Calculated properties

* MgGe2O5 in Pc, P at the O position (site 2 of 10), 1 out of 20: DFT-PBE calculated widest band gap in the vicinity of the Fermi level 0.584 eV, calculated HOMO-LUMO energy gap ΔE_HL 0.547 eV
* Cd2SSe in P3m1: PBE0@PBE calculated widest band gap in the vicinity of the Fermi level 2.253 eV, calculated HOMO-LUMO energy gap ΔE_HL 2.253 eV
* Ti2ZrPb3O9 in Pmm2: DFT-HSE06 calculated widest band gap in the vicinity of the Fermi level 3.342 eV, calculated HOMO-LUMO energy gap ΔE_HL 3.342 eV
* Ba3Zr2O7 in I4/mmm: DFT (LDA) calculated widest band gap in the vicinity of the Fermi level 3.026 eV, calculated HOMO-LUMO energy gap ΔE_HL 3.026 eV
* AlScO3 in R3, Zr at the Sc position (site 2 of 2), 1 out of 8: B3LYP calculated widest band gap in the vicinity of the Fermi level 5.758 eV, calculated HOMO-LUMO energy gap ΔE_HL 0.000 eV, cell spin magnetic moment 1 μB, largest local spin magnetic moment μ_spin 0.312 μB
* ordered Si0.5Ge0.5 in R-3m, O at the Ge position, 1 out of 14: HSE06@PBE calculated widest band gap in the vicinity of the Fermi level 0.666 eV, calculated HOMO-LUMO energy gap ΔE_HL 0.666 eV [lab value: Si0.5Ge0.5 (alloy, amorphous): optical gap = 1.45 eV (film, hydrogenated a-Si,Ge:H, about 50 at.% Ge, glow discharge, Tauc plot)]
* 2H-WSe2 in P63/mmc, neutral F interstitial, 24-atom cell: PBE+D3(BJ) calculated widest band gap in the vicinity of the Fermi level 0.862 eV, calculated HOMO-LUMO energy gap ΔE_HL 0.000 eV [lab value: undoped WSe2 (P63/mmc): band gap = 1.2 eV (indirect)]
* In3GaSe3S in P3m1, N substituting for S, under -3% of biaxial strain in the (0001) plane (on the ordered crystal's own axes), 1 in 4: r2SCANh calculated widest band gap in the vicinity of the Fermi level 0.724 eV, calculated HOMO-LUMO energy gap ΔE_HL 0.321 eV, cell spin magnetic moment 1 μB, largest local spin magnetic moment μ_spin 0.528 μB
* SnTlCsF6 in P3m1, neutral F monovacancy (1-fold site), 27 atoms/cell: HSE06@PBE calculated widest band gap in the vicinity of the Fermi level 2.519 eV, calculated HOMO-LUMO energy gap ΔE_HL 1.858 eV, cell spin magnetic moment 1 μB, largest local spin magnetic moment μ_spin 0.265 μB
* ordered AlAs0.5Sb0.5 in R3m, neutral Sb monovacancy, 28 atoms/cell: PBEsol0 (remark: doubtful: the moment doesn't fit the electron count, so bands are partly filled on this k-mesh) calculated widest band gap in the vicinity of the Fermi level 1.192 eV, calculated HOMO-LUMO energy gap ΔE_HL 0.000 eV, cell spin magnetic moment 0.750 μB, largest local spin magnetic moment μ_spin 0.050 μB
* Al2Zn3S6 in R3, As at the S position (site 3 of 4), 1 out of 18: mBJ (remark: doubtful) calculated widest band gap in the vicinity of the Fermi level 1.669 eV
* ZnMgSSe in P3m1, Te at the Se position, 1 out of 9: DFT-HSE06 calculated widest band gap in the vicinity of the Fermi level 3.005 eV, calculated HOMO-LUMO energy gap ΔE_HL 3.005 eV
* schafarzikite-type ZnSb2O4, Cd at the Zn position, 1 out of 4: DFT-HSE06 calculated widest band gap in the vicinity of the Fermi level 3.751 eV, calculated HOMO-LUMO energy gap ΔE_HL 3.751 eV
* low quartz (SiO2): RPBE calculated widest band gap in the vicinity of the Fermi level 6.066 eV, calculated HOMO-LUMO energy gap ΔE_HL 6.066 eV [lab value: band gap = 9.0 eV (quartz, approximate)]
* Sn3Ge2SiN8 in Pm: r2SCAN+rVV10 calculated widest band gap in the vicinity of the Fermi level 1.427 eV, calculated HOMO-LUMO energy gap ΔE_HL 1.427 eV
* Mg3CaH8 in Immm: RPBE calculated widest band gap in the vicinity of the Fermi level 3.071 eV, calculated HOMO-LUMO energy gap ΔE_HL 3.071 eV